Computed values

According to DFT-PBE, Cu2AsCl (P3m1) (remark: doubtful) has a length of lattice vector c of 7.236 Å.

At the DFT-PBEsol level, tetragonal Hf4CN2 (I-4m2) (-0.8% biaxial strain in the (100) plane) shows a length of lattice vector c of 9.032 Å, a mass density of 13.62 g/cm^3, a mean nearest-neighbour distance of 2.207 Å, a shortest N nearest-neighbour distance of 2.159 Å, a maximum first-shell N–neighbour separation r_max of 2.275 Å and a strain perpendicular to the (100) plane of 0.728 %.

At the DFT-PBEsol level, orthorhombic BO2N (Pmm2) (remark: doubtful) shows a length of lattice vector c of 5.769 Å.

According to DFT-r2SCAN, tetragonal Ti8N5 (P-4m2) (+1.5% biaxial strain in the (100) plane) has a length of lattice vector c of 8.723 Å, a mass density of 4.905 g/cm^3, a mean nearest-neighbour distance of 2.060 Å, a shortest N nearest-neighbour distance of 2.019 Å, a maximum first-shell N–neighbour separation r_max of 2.246 Å and a strain perpendicular to the (100) plane of -1.224 %.

According to DFT (LDA), Co4NiSi10 (R-3m) (+0.8% biaxial strain in the (10-10) plane) has a length of lattice vector c of 46.14 Å, a mass density of 5.141 g/cm^3, a mean nearest-neighbour distance of 2.275 Å, a shortest Si nearest-neighbour distance of 2.256 Å, a maximum first-shell Si–neighbour separation r_max of 2.656 Å and a strain perpendicular to the (10-10) plane of -0.705 %.

At the DFT-PBEsol level, trigonal ordered Ga0.5Al0.5N (P3m1) (+0.5% biaxial strain in the (10-10) plane) shows a length of lattice vector c of 15.35 Å, a mass density of 4.710 g/cm^3, a mean nearest-neighbour distance of 1.916 Å, a shortest N nearest-neighbour distance of 1.903 Å, a maximum first-shell N–neighbour separation r_max of 1.970 Å and a strain perpendicular to the (10-10) plane of -0.317 %.

According to DFT-PBEsol, tetragonal CoCuYBaO5 (P4mm) (+3% uniaxial strain along [100]) has a length of lattice vector c of 7.383 Å, a mass density of 6.539 g/cm^3, a mean nearest-neighbour distance of 2.042 Å, a shortest Cu nearest-neighbour distance of 1.899 Å, a maximum first-shell Cu–neighbour separation r_max of 1.976 Å and an average transverse strain of -0.951 %.

At the DFT-PBE level, rhombohedral NiCo2RuSi8 (R3m) (-1% uniaxial strain along [1-100]) shows a length of lattice vector c of 38.69 Å, a mass density of 5.166 g/cm^3, a mean nearest-neighbour distance of 2.313 Å, a shortest Ni nearest-neighbour distance of 2.333 Å, a maximum first-shell Ni–neighbour separation r_max of 2.379 Å and an average transverse strain of 0.381 %.